DFT results

compound  symmetry  case  experiment  functional  result
CoAsTe  P213  carriers: holes, per-atom: 0.05  -  r2SCAN  superconducting T_c at 0.05 holes/atom (r2SCAN) 6.0 K; superconducting critical temperature T_c at a hole doping of 0.05 per atom (anisotropic theory, r2SCAN) 5.6 K; electron-phonon coupling strength calculated with r2SCAN at a hole concentration of 0.05 per atom 0.68; logarithmic average phonon frequency ω_log at 0.05 holes per atom in r2SCAN 16.9 meV
lead(II) fluoride (PbF2)  Fm-3m  -  -  HSE06  assured DOS mass m_d* for electrons from HSE06 2.15 m_0; minimum direct CB1–CB2 splitting near the CBM (HSE06, up to 5 eV) 3.19 eV; HSE06 max(m*_DOS,e, m*_DOS,h) 14.82 m_0
Ir7Al  Fm-3m  -  -  r2SCAN  net magnetization 0.00 μ_B/atom
BPH4  P212121  -  -  r2SCAN+rVV10  formation enthalpy -0.16 eV atom⁻¹
Ti3Po2O10  C2/c  -  -  r2SCAN  modulus of rigidity 67 GPa; E-modulus 173 GPa
ordered Sn0.75Ge0.25O2  Cmmm  -  -  r2SCAN  bulk modulus K 216 GPa
Ag2TaNbS4  P-6m2  -  -  HSE06  net magnetization 0.00 μ_B/atom
Ga2Te3  Cc  -  -  HSE06  calculated smallest direct gap 1.52 eV
ZrMnCo4Zn2  R-3m  -  -  r2SCAN  average volume per atom 12.9 A^3/atom
Ga2GeSe  P-4m2  -  -  HSE06  calculated energy gap 0.75 eV
Nb3C2N  P-3m1  -  -  r2SCAN  average volume per atom 11.1 A^3/atom
PtTe6  R-3  -  -  r2SCAN+rVV10  calculated energy gap 0.00 eV
zinc diarsenide (ZnAs2)  C2/c  (10-1) surface plane  -  r2SCAN  surface energy 0.56 J m-2
InSbOS2  Pnma  -  -  r2SCAN+rVV10  net magnetization 0.00 μ_B/atom
LaRh3O6  Cmcm  -  -  Boltzmann equation in r2SCAN  off-diagonal share of the lattice thermal conductivity at 300 K from r2SCAN Boltzmann transport 1.29 %; r2SCAN anisotropy ratio (max/min) of the lattice thermal conductivity κ_L at 300 K 4.1; κ_lat along the lowest-conductivity axis (T = 300 K, r²SCAN) 8.48 W m⁻¹ K⁻¹; r2SCAN average phonon linewidth-to-frequency ratio at 300 K 0.6 %; BTE-calculated mean phonon thermal conductivity κ_ph at 300 K using the r²SCAN functional 23.86 W m⁻¹ K⁻¹
CsAu4  P-6m2  -  -  r2SCAN+rVV10  formation enthalpy -0.09 eV atom⁻¹
Ba4Pt3Si16P4  P-43n  -  -  r2SCAN  D_calc 5.18 g/cm3; energy above the convex hull of competing phases 96 meV/atom; cohesive energy of the solid 4.69 eV atom⁻¹
BaTh2GeNb2O12  C2/c  -  -  r2SCAN  net magnetization 0.00 μ_B/atom
VW3  Fm-3m  -  -  r2SCAN  average volume per atom 15.2 A^3/atom
Ge2Si5As5  P2/m  -  -  r2SCAN0  average volume per atom 24.4 A^3/atom
HgAl2SiSb4  I-4  -  -  r2SCAN  net magnetization 0.00 μ_B/atom
Cs3Bi2V3O12  C2/c  (31-2) surface  -  r2SCAN  surface energy 0.37 J m-2
Mo3Si4As4Se2S6  Cm  -  -  r2SCAN  D_calc 4.35 g/cm3; energy above the convex hull of competing phases 48 meV/atom; cohesive energy of the solid 4.22 eV atom⁻¹
Cu2ZnNiO4  P4122  -  -  r2SCAN+U  bulk modulus K 172 GPa
ZrTeO4  C2/c  -  -  r2SCAN  average volume per atom 12.2 A^3/atom
AgZn3  Pnma  -  AgZn3 (P63/mmc): formation enthalpy -21.8 kJ/mol, or -0.0564 eV/atom (298 K)  r2SCAN  formation enthalpy -0.01 eV atom⁻¹
Nb12Ge3Sb  Cmmm  -  -  r2SCAN  formation enthalpy -0.33 eV atom⁻¹
diantimony tetroxide (SbO2)  P42/mnm  -  -  r2SCAN  net magnetization 0.00 μ_B/atom
hafnium tungstate (HfW2O8)  P-3m1  -  -  HSE06  calculated energy gap 5.31 eV
ReRuOs  Cmcm  (010) surface plane  -  r2SCAN  work function 4.79 eV
Mn4Fe3Co8Ge  Pm-3m  -  -  r2SCAN  D_calc 8.40 g/cm3; energy above the convex hull of competing phases 24 meV/atom; cohesive energy of the solid 4.49 eV atom⁻¹; total DOS at the Fermi energy 0.34 per eV per atom
Be3PoTe2  Cmc21  -  -  HSE06  calculated smallest direct gap 2.91 eV